{"formula": "Mg2ZrLi", "sg": "P4/mmm", "case": "on the lattice of Mg2ZrCu", "xc": "WC", "near-Fermi-level density of states (DOS, window half-width ≈ 0.2 eV) [states/eV per atom]": 0.737, "average Fermi velocity [10⁵ m/s]": 4.428}
{"formula": "KAlS3", "sg": "Cmc2_1, No. 36", "xc": "LDA", "ΔEf [eV atom⁻¹]": -0.9}
{"formula": "BaPdAg2", "sg": "R-3m, No. 166", "xc": "GGA-PBEsol", "average volume per atom [Å3/atom]": 25}
{"formula": "AuBr", "sg": "I41/amd", "case": "on the lattice of AuCl", "xc": "HSE06@PBE", "theoretical energy gap [eV]": 1.8}
{"formula": "AgCu2SbTe4", "sg": "I-42m", "xc": "r²SCAN", "average volume per atom [Å3/atom]": 30}
{"formula": "MoNb2S6", "sg": "R-3", "xc": "PBEsol+DMFT", "largest persistent d-electron local moment in the paramagnet [μB]": 0.402, "largest unscreened (instantaneous) d-shell local moment [μB]": 1.840, "quasiparticle mass renormalisation": 1.187}
{"formula": "SrGa2Si2", "sg": "P-3m1, No. 164", "xc": "HSE", "remark": "without LO-TO splitting", "highest phonon wavenumber at q = 0 (without LO–TO splitting) [cm⁻¹]": 323}
{"formula": "LiAg3ZrSe4", "sg": "P-43m, No. 215", "xc": "LDA+U", "static dielectric constant ε0": 9}
{"formula": "Sr2MnSnO6", "sg": "I4/m, No. 87", "case": "+2.4% biaxial strain in the (001) plane, other dimensions held", "xc": "PET-OMat-S (machine-learned potential)", "remark": "without LO-TO splitting", "highest phonon wavenumber at q = 0 (without LO–TO splitting) [cm⁻¹]": 643}
{"formula": "Al4N3P", "sg": "P3m1, No. 156", "case": "at 3 GPa", "xc": "HSE", "remark": "without LO-TO splitting", "highest phonon wavenumber at q = 0 (without LO–TO splitting) [cm⁻¹]": 809}
{"formula": "Zn2In2O5", "sg": "R3m, No. 160", "xc": "MACE-MPA-0 (machine-learned potential)", "VRH shear modulus G [GPa]": 44.62, "Young's modulus E in the Hill approximation [GPa]": 120.5, "elastic stiffness coefficient c11 [GPa]": 208.3, "elastic stiffness coefficient c12 [GPa]": 138.3, "elastic stiffness coefficient c13 [GPa]": 82.39, "elastic stiffness coefficient c33 [GPa]": 197.7}
{"formula": "ordered HgSe0.5S0.5", "sg": "P1, No. 1", "xc": "r²SCAN", "remark": "doubtful: it includes the strain energy of another functional's geometry", "energy of mixing ΔE_mix (reference states: HgSe and HgS, both in space group P3221) [meV/atom]": 4.865}